Calculated properties

| compound | symmetry | method | shear modulus G [GPa] | Young's modulus (Y) [GPa] | experiment |
|---|---|---|---|---|---|
| GaAl12 | R-3 | r2SCAN | 36 | 96 | - |
| triclinic magnesium hafnium oxide Mg₃Hf₅O₁₃ | No. 1 | r2SCAN | 78 | 201 | - |
| chalcopyrite AlCuS₂ | No. 122 | r2SCAN | 38 | 100 | - |
| tetragonal Al₂Cd₂LiNaF₁₂ | No. 142 | r2SCAN+rVV10 | 30 | 79 | - |
| cubic Ir-Ag-Sn compound Ir₂AgSn | No. 225 | r2SCAN | 61 | 167 | - |
| Cs2NaAs | P63/mmc | r2SCAN+rVV10 | 8 | 21 | - |
| tetragonal calcium tantalum oxide Ca₃Ta₂O₈ | No. 88 | r2SCAN | 62 | 161 | - |
| NaYMg2S4 | P2/c | r2SCAN | 43 | 106 | - |
| tetragonal lithium thallium oxide Li₅TlO₄ | No. 137 | r2SCAN | 48 | 122 | - |
| rock-salt HfN | Fm-3m | r2SCAN | 164 | 413 | shear modulus = 174 GPa (rock salt), Young's modulus = 420 GPa (ceramic, 298 K, stoichiometric, porosity unknown) |
| hexagonal potassium gallium tungsten nitride KGa₂W₆N₉ | No. 174 | r2SCAN | 97 | 243 | - |
| Be2SbI | I-42d | r2SCAN | 28 | 69 | - |
| monoclinic Al₅MnAg₈K₂F₂₈ | No. 10 | r2SCAN+rVV10 | 23 | 60 | - |
| monoclinic Eu₆ClF₁₃ | No. 11 | r2SCAN | 32 | 83 | - |
| orthorhombic BiSnLa₄ON | No. 31 | r2SCAN | 18 | 46 | - |
| monoclinic cesium indium telluride CsIn₂Te₄ | No. 12 | r2SCAN+rVV10 | 8 | 20 | - |